Q: What does r2SCAN give for Ba4SbI5 [C2/m]?
A: The closest atom–atom distance is 3.447 Å.

Task: estimate the HSE06 result for Sr3Bi2 [P-3m1].
Answer: computed min. direct gap 0.636 eV